Relaxed structures from a DFT study of Ga on Al's site next to interstitial N in AlN (P63mc)

They can include metastable forms, forms that only their symmetry keeps from distorting, and reference structures, such as a clean host or a free molecule. Many lattices were held, and may come from another functional. Learned potentials proposed many of the starting structures, and made any amorphous part.

A supercell with the defect (35 Al, 1 Ga and 37 N atoms, charge +3), relaxed in r2SCAN:
73
Lattice="-7.7678 -2.6908 -4.9789 7.7678 2.6908 -4.9789 4.6607 -8.0725 4.9789" pbc="T T T"
N -1.559 -0.894 -8.074
N 1.529 -0.888 -8.113
Al -0.006 -1.789 -7.485
N 3.622 -2.107 -6.071
N -1.515 -4.494 -5.566
N 1.548 -4.498 -5.58
N 4.682 -4.506 -5.575
N -3.123 -1.764 -5.576
N -0.045 -1.793 -5.574
N 4.661 0.961 -5.599
N 2.749 -1.675 -5.506
Al -3.011 -3.533 -5.061
Al 1.514 -6.326 -4.996
Al 4.689 -6.316 -4.98
Al 0.011 -3.585 -4.968
Al -1.605 -0.871 -4.983
Al 6.224 1.865 -4.985
Al 3.11 -4.027 -4.808
Al 1.216 -0.717 -4.815
Ga 5.064 -0.663 -4.791
Al -4.654 -4.485 -3.282
N -1.559 -6.275 -3.076
N 1.554 -6.275 -3.103
N 4.661 -6.275 -3.091
N 7.76 -6.284 -3.081
N -3.07 -3.559 -3.146
N 0.006 -3.583 -3.084
N 6.224 -3.585 -3.089
N -1.552 -0.887 -3.091
N 7.774 -0.893 -3.083
N 3.112 -3.583 -3.038
N 1.544 -0.895 -3.012
N 4.664 -0.896 -2.967
Al -3.099 -7.183 -2.514
Al -0.001 -7.169 -2.494
Al 3.104 -7.167 -2.498
Al 6.216 -7.181 -2.506
Al -1.544 -4.487 -2.525
Al 1.517 -4.509 -2.479
Al 4.713 -4.499 -2.478
Al 7.772 -4.493 -2.499
Al -3.112 -1.777 -2.525
Al -0.044 -1.814 -2.47
Al 6.265 -1.828 -2.455
Al 9.322 -1.806 -2.51
Al 4.649 0.959 -2.463
Al 3.095 -1.795 -2.43
N -1.546 -9.85 -0.607
N 0.002 -7.181 -0.6
N 3.111 -7.167 -0.6
N 6.199 -7.168 -0.596
N -1.472 -4.506 -0.614
N 1.56 -4.513 -0.608
N 4.692 -4.485 -0.61
N 7.75 -4.499 -0.604
N 10.88 -4.448 -0.604
N -0.037 -1.803 -0.592
N 3.107 -1.798 -0.45
Al 3.122 -3.693 -0.077
Al 1.464 -0.847 -0.064
Al -0.008 -8.956 0.008
Al -1.525 -6.294 0.008
Al 1.547 -6.301 0.002
Al 7.749 -6.267 0.005
Al 4.639 -6.247 -0.009
Al 0.076 -3.588 0.006
Al 6.228 -3.591 0.009
N 3.107 -3.63 1.832
N 1.551 -6.281 1.895
N 4.665 -6.279 1.882
N 7.765 -6.272 1.888
Al 3.107 -7.164 2.473
Al 6.219 -7.13 2.501

A supercell with the defect (35 Al, 1 Ga and 37 N atoms, charge +3), relaxed in HSE06:
73
Lattice="-7.7678 -2.6908 -4.9789 7.7678 2.6908 -4.9789 4.6607 -8.0725 4.9789" pbc="T T T"
N -1.56 -0.894 -8.075
N 1.529 -0.888 -8.116
Al -0.007 -1.789 -7.487
N 3.618 -2.109 -6.054
N -1.513 -4.495 -5.566
N 1.548 -4.5 -5.579
N 4.682 -4.509 -5.573
N -3.124 -1.763 -5.576
N -0.045 -1.792 -5.574
N 4.663 0.958 -5.596
N 2.755 -1.66 -5.524
Al -3.005 -3.529 -5.06
Al 1.508 -6.331 -5
Al 4.696 -6.318 -4.984
Al 0.013 -3.585 -4.966
Al -1.608 -0.871 -4.984
Al 6.224 1.872 -4.987
Al 3.111 -4.072 -4.788
Al 1.194 -0.704 -4.807
Ga 5.087 -0.647 -4.778
Al -4.656 -4.484 -3.308
N -1.559 -6.275 -3.073
N 1.554 -6.274 -3.106
N 4.66 -6.274 -3.094
N 7.76 -6.285 -3.08
N -3.074 -3.561 -3.148
N 0.005 -3.583 -3.082
N 6.224 -3.584 -3.09
N -1.551 -0.887 -3.092
N 7.774 -0.892 -3.083
N 3.111 -3.585 -3.034
N 1.545 -0.896 -3.013
N 4.666 -0.894 -2.968
Al -3.102 -7.181 -2.514
Al -0.002 -7.169 -2.494
Al 3.104 -7.166 -2.499
Al 6.214 -7.181 -2.507
Al -1.548 -4.485 -2.523
Al 1.514 -4.51 -2.476
Al 4.717 -4.499 -2.476
Al 7.772 -4.494 -2.5
Al -3.112 -1.781 -2.526
Al -0.045 -1.815 -2.469
Al 6.268 -1.829 -2.452
Al 9.326 -1.804 -2.512
Al 4.648 0.961 -2.461
Al 3.098 -1.796 -2.429
N -1.543 -9.852 -0.609
N 0.001 -7.181 -0.599
N 3.112 -7.167 -0.6
N 6.196 -7.167 -0.596
N -1.476 -4.5 -0.61
N 1.561 -4.516 -0.609
N 4.694 -4.483 -0.61
N 7.747 -4.501 -0.606
N 10.881 -4.443 -0.605
N -0.04 -1.804 -0.591
N 3.108 -1.798 -0.449
Al 3.122 -3.699 -0.077
Al 1.46 -0.847 -0.068
Al -0.008 -8.956 0.009
Al -1.526 -6.292 0.007
Al 1.547 -6.303 0.002
Al 7.747 -6.268 0.004
Al 4.639 -6.243 -0.011
Al 0.08 -3.592 0.005
Al 6.228 -3.59 0.012
N 3.107 -3.626 1.83
N 1.551 -6.28 1.896
N 4.666 -6.279 1.881
N 7.765 -6.271 1.887
Al 3.107 -7.163 2.471
Al 6.22 -7.129 2.5

A supercell with the defect (35 Al, 1 Ga and 37 N atoms, charge +3), relaxed in PBEsol:
73
Lattice="-7.7678 -2.6908 -4.9789 7.7678 2.6908 -4.9789 4.6607 -8.0725 4.9789" pbc="T T T"
N -1.56 -0.892 -8.074
N 1.527 -0.887 -8.112
Al -0.007 -1.788 -7.486
N 3.646 -2.121 -6.101
N -1.517 -4.495 -5.565
N 1.542 -4.497 -5.582
N 4.68 -4.5 -5.577
N -3.123 -1.762 -5.576
N -0.042 -1.795 -5.576
N 4.66 0.957 -5.598
N 2.773 -1.722 -5.485
Al -3.014 -3.532 -5.064
Al 1.513 -6.324 -4.998
Al 4.687 -6.313 -4.98
Al 0.009 -3.584 -4.968
Al -1.6 -0.87 -4.984
Al 6.223 1.866 -4.986
Al 3.105 -4.018 -4.805
Al 1.234 -0.73 -4.818
Ga 5.058 -0.66 -4.79
Al -4.655 -4.485 -3.267
N -1.561 -6.273 -3.073
N 1.553 -6.274 -3.104
N 4.661 -6.274 -3.091
N 7.759 -6.283 -3.08
N -3.069 -3.554 -3.145
N 0.005 -3.582 -3.083
N 6.222 -3.583 -3.091
N -1.551 -0.886 -3.091
N 7.771 -0.892 -3.082
N 3.111 -3.581 -3.029
N 1.545 -0.894 -3.006
N 4.663 -0.894 -2.97
Al -3.101 -7.183 -2.515
Al -0.001 -7.168 -2.496
Al 3.104 -7.166 -2.5
Al 6.215 -7.182 -2.507
Al -1.546 -4.484 -2.524
Al 1.515 -4.508 -2.479
Al 4.713 -4.498 -2.479
Al 7.77 -4.492 -2.5
Al -3.112 -1.775 -2.525
Al -0.044 -1.812 -2.47
Al 6.263 -1.827 -2.457
Al 9.318 -1.806 -2.511
Al 4.648 0.961 -2.465
Al 3.095 -1.792 -2.426
N -1.545 -9.846 -0.607
N 0.001 -7.178 -0.601
N 3.111 -7.166 -0.601
N 6.206 -7.173 -0.598
N -1.482 -4.5 -0.612
N 1.556 -4.513 -0.606
N 4.695 -4.487 -0.608
N 7.748 -4.499 -0.605
N 10.879 -4.445 -0.606
N -0.04 -1.803 -0.591
N 3.107 -1.797 -0.45
Al 3.121 -3.692 -0.081
Al 1.463 -0.847 -0.066
Al -0.009 -8.954 0.008
Al -1.527 -6.29 0.006
Al 1.548 -6.301 0.002
Al 4.642 -6.252 -0.01
Al 7.749 -6.268 0.004
Al 0.073 -3.585 0.007
Al 6.227 -3.591 0.011
N 3.104 -3.633 1.833
N 1.55 -6.281 1.896
N 4.665 -6.28 1.882
N 7.765 -6.27 1.887
Al 3.107 -7.163 2.471
Al 6.219 -7.13 2.5

A supercell with the defect (35 Al, 1 Ga and 37 N atoms, charge +3), relaxed in RPBE:
73
Lattice="-7.7678 -2.6908 -4.9789 7.7678 2.6908 -4.9789 4.6607 -8.0725 4.9789" pbc="T T T"
N -1.561 -0.892 -8.074
N 1.527 -0.887 -8.109
Al -0.007 -1.788 -7.487
N 3.641 -2.123 -6.096
N -1.516 -4.496 -5.563
N 1.542 -4.497 -5.584
N 4.683 -4.501 -5.578
N -3.124 -1.761 -5.574
N -0.043 -1.796 -5.577
N 4.658 0.966 -5.603
N 2.769 -1.725 -5.474
Al -3.015 -3.532 -5.066
Al 1.513 -6.324 -4.999
Al 4.688 -6.313 -4.98
Al 0.01 -3.584 -4.969
Al -1.601 -0.87 -4.984
Al 6.222 1.869 -4.987
Al 3.106 -4.024 -4.805
Al 1.226 -0.727 -4.814
Ga 5.061 -0.659 -4.789
Al -4.655 -4.485 -3.267
N -1.56 -6.274 -3.074
N 1.553 -6.274 -3.105
N 4.661 -6.274 -3.09
N 7.758 -6.282 -3.08
N -3.068 -3.554 -3.144
N 0.007 -3.581 -3.084
N 6.222 -3.583 -3.092
N -1.55 -0.885 -3.092
N 7.771 -0.892 -3.082
N 3.111 -3.58 -3.03
N 1.544 -0.894 -3.004
N 4.661 -0.895 -2.959
Al -3.1 -7.184 -2.516
Al -0.001 -7.168 -2.497
Al 3.103 -7.166 -2.501
Al 6.215 -7.182 -2.507
Al -1.544 -4.484 -2.527
Al 1.516 -4.508 -2.48
Al 4.713 -4.498 -2.48
Al 7.77 -4.492 -2.501
Al -3.112 -1.773 -2.528
Al -0.044 -1.812 -2.47
Al 6.263 -1.827 -2.454
Al 9.318 -1.807 -2.512
Al 4.648 0.961 -2.463
Al 3.092 -1.793 -2.425
N -1.545 -9.847 -0.607
N 0.003 -7.18 -0.602
N 3.112 -7.166 -0.602
N 6.206 -7.174 -0.598
N -1.473 -4.506 -0.617
N 1.558 -4.514 -0.607
N 4.695 -4.486 -0.609
N 7.747 -4.498 -0.606
N 10.88 -4.443 -0.607
N -0.04 -1.803 -0.59
N 3.106 -1.797 -0.453
Al 3.122 -3.691 -0.082
Al 1.463 -0.847 -0.065
Al -0.009 -8.954 0.008
Al -1.525 -6.292 0.005
Al 1.548 -6.302 0.001
Al 4.642 -6.251 -0.012
Al 7.748 -6.266 0.003
Al 0.075 -3.586 0.007
Al 6.228 -3.591 0.011
N 3.104 -3.634 1.834
N 1.55 -6.281 1.895
N 4.666 -6.28 1.881
N 7.764 -6.271 1.887
Al 3.107 -7.163 2.47
Al 6.219 -7.13 2.5
